Calculated properties

crystal  symmetry  system  functional  remark  result
MoOCl2 adsorbate on Mo(110)  -  -  detailed balance with unit sticking on optB88-vdW//rev-vdW-DF2  the same calculation in rev-vdW-DF2 missed its lab check on binding energies; some starts fell apart, so it may be short-lived  log10 of the desorption rate constant in s⁻¹ (200 °C) -34.2; log10 of the desorption rate constant in s⁻¹ (300 °C) -25.0; log10 of the desorption rate constant in s⁻¹ (400 °C) -18.6
C transport along the (10-12)/[1-210] symmetric tilt grain boundary in hexagonal close-packed Ru  -  -  r2SCAN  this method missed its lab check  migration barrier of the interstitial C (along [1-210]) 0.82 eV; migration barrier of the interstitial C (along [10-1-1]) 2.09 eV
SiH4 on the siloxane-terminated α-quartz SiO2(0001) surface  -  molecularly adsorbed at 0.70 per nm²  rev-vdW-DF2//r2SCAN+rVV10  not checked against measurements  adsorption energy (negative if bound) -0.17 eV
an isolated pair of neutral Cu and La atoms  -  lowest electronic state found, spin-unrestricted  scalar-relativistic MP2  unlike r2SCAN's  net number of unpaired spins (0.6 Å apart) 0.00; net number of unpaired spins (2.2 Å apart) 0.00
the aqueous cleavage of the Ge-Si bond of GeHF2-SiH3 (a cluster model of SiGe) by HF2⁻  -  3 further explicit waters, etchant at 1 mol/L, associative path  LC-ωPBE-D3(BJ)/SMD//B3LYP-D4  this method missed its lab check; B3LYP-D4 and ωB97M-V disagree, so the saddle may be misplaced; ωB97M-V's barriers for Ge and SiGe are far above those from measured etch rates  Gibbs energy barrier at 25 °C (largest rise from the reactants or any minimum reached first) 166.7 kJ/mol; log10 of the Eyring rate per bond in s⁻¹ (25 °C, 1 mol/L of etchant) -16.4
Ag(111)-supported Ru6 cluster  -  most stable 3D or vertical isomer  r2SCAN+rVV10  -  shortest Ru-Ru distance within the cluster 2.24 Å; shortest distance to a surface Ag atom 2.70 Å; net Bader charge on the cluster 0.33 e; net Hirshfeld spin moment on the cluster 2.4 μB; adhesion energy against the free cluster frozen in this shape (positive if bound) 7.54 eV
thermal ALD of CoSi on Co/Si-terminated CoSi(100) from CoCp(CO)2, then SiH4  -  doses: 10 Pa for 2 s then 100 Pa for 10 s, with 5 s purges  a mean-field microkinetic model on optB88-vdW//rev-vdW-DF2 (worse than guessing on published processes)  this model missed its lab check; growth from the precursor alone may be false; the model has no sink for the precursor's carbon, so any that stays limits growth; no growth of CoSi, with solid C favoured; that may be false, as this functional puts deposition too far uphill  net Co growth per cycle (300 °C) 0.00 atoms/nm²; net Si growth per cycle (300 °C) 0.00 atoms/nm²
reaction GaCl3(AsH3)(g) + e⁻ → GaCl2(AsH3)⁻(g) + Cl(g)  -  -  PBE0-D3(BJ)//ωB97X-D3(BJ)  not checked against measurements  thermochemical threshold energy at 0 K 1.50 eV
wurtzite GaN with Y on 4.17% of the cation sites  -  stress-free, one quasi-random Ga46Y2N48 cell, single domain  HSE06  not checked against measurements  piezoelectric constant e33 0.90 C/m²; piezoelectric constant e31 -0.45 C/m²; piezoelectric constant e15 -0.31 C/m²; piezoelectric constant e31,f of a clamped film -0.70 C/m²
NiCl2(s)  R-3m  etch reaction NiCl2(s) + 2 iPrOH(g) → Ni(OiPr)2(g) + 2 HCl(g)  rev-vdW-DF2//r2SCAN+rVV10  only r2SCAN+rVV10 has a lab check's verdict  overall reaction energy per atom removed 3.08 eV
polar orthorhombic (Pca21) HfO2 with Ca on 3.12% of the cation sites and Nb on 6.25% of the cation sites  -  stress-free, one quasi-random Hf29Nb2CaO64 cell  r2SCAN+rVV10  -  mean static permittivity (at fixed strain) 22.0; static permittivity along the long axis a (at fixed strain) 19.7; static permittivity along b (at fixed strain) 24.1; static permittivity along the polar axis c (at fixed strain) 22.2
one Br atom on free-standing monolayer h-BN with a divacancy  -  -  rev-vdW-DF2 on r2SCAN+rVV10 geometries  r2SCAN+rVV10 missed the one such barrier measured; bonds of the sheet break open; only between two bound sites, not for getting free; leaving the opening costs more; partly strain, at r2SCAN+rVV10's lattice constant  barrier to pass through the sheet from where it lands 0.72 eV
Si  -  tin-fluorine pair (Sn_Si–F_i), charge 0, spin 1/2, about Cs symmetry, nucleus: F with 1 Si at 1.66 Å and 1 Sn at 2.20 Å, part of the defect, 2.2 Å from the atom with the most spin  PBEsol on HSE06 geometries  this charge is never the stable one; probably depends on the cell's size; in a test radical the isotropic part was over 25% off the all-electron value  isotropic ¹⁹F hyperfine coupling a 157 MHz; axial ¹⁹F hyperfine coupling b (A∥ = a + 2b) 5.73 MHz
gallium nitride GaN  -  gallium monovacancy, charge -1, spin 1, about Cs symmetry, nucleus: Ga with 4 N at 1.86 to 1.99 Å, 3.32 Å from the atom with the most spin, mean of 2 alike  HSE06  -  quadrupole coupling eQVzz/h of ⁶⁹Ga -28.0 MHz; field-gradient asymmetry η 0.05; net spin on the atom (in its Voronoi cell) -0.001 electrons; net s spin on the atom (in its PAW sphere) -0.001 electrons; net p spin on the atom (in its PAW sphere) -0.001 electrons
hydroxylated alpha-phase Al2O3 (0001) with 15.3 × 10¹⁴ bridging OH groups per cm²  -  surface O atom (bonded to H and 2 Al, and to Si of the adsorbate; donating 2 H bonds to O; 0.1 Å above the adsorbate-free surface's top heavy atom; one of 2 alike) beside the adsorbed product of the step O-H* + Si2Cl6 → O-Si(SiCl3)Cl2* + HCl (SiCl3 = trichlorosilyl), θ = 0.73 nm⁻²  r2SCAN on r2SCAN+rVV10 geometries  the product may have lower forms  Bader charge of O (ground state) -1.55 e; Bader charge of O (with the core hole, counting its charge) -0.98 e; range of the initial-state O 1s shifts over the like atoms (highest less lowest) 0.31 eV
gas-phase reaction YCp3(py) → YCp3 + pyridine  -  py: pyridine  ωB97M-V//PBE0-D3(BJ)  not checked against measurements  bond dissociation enthalpy at 298 K 75.0 kJ/mol; Gibbs energy of reaction at 298 K and 1 bar 28 kJ/mol; Gibbs energy of reaction at 500 K and 1 bar -6 kJ/mol; Gibbs energy of reaction at 700 K and 1 bar -39 kJ/mol